Calculated properties

Crystal & Space group & Method & Lowest q = 0 optical phonon frequency ν_opt (minus sign if imaginary) [cm-1] \\
\hline
cubic CuIrHfSc & F-43m, No. 216 & DFT-HSE06 & 85.90 \\